At the HISS level, an N vacancy near the interface of SiO2 on Si3N4 (3.1 Å into the amorphous Si3N4 from interface 1, at a site bonded to 3 Si) (remark: one site in one model; a metastable level in HSE06; the glass itself may hold the carrier; a nearby site is lower; a lower state of another sort isn't counted; the same calculation in HSE06 missed its lab check) shows a (-1/-2) charge transition level above the VBM of amorphous Si3N4 of 4.52 eV.